Calculated properties

1. O vacancy near the amorphous Al₂O₃/amorphous SiO₂ interface, 2.1 Å into the amorphous Al2O3 from interface 1, at a site bonded to 3 Al: r²SCAN (remark: one site in one model; shallow levels aren't counted; a lower structure may be missing) lowest-formation-energy charge state with the Fermi level at the valence band edge of amorphous Al₂O₃ 2 e, equilibrium charge state at EF = EC in a-Al₂O₃ 0.00 e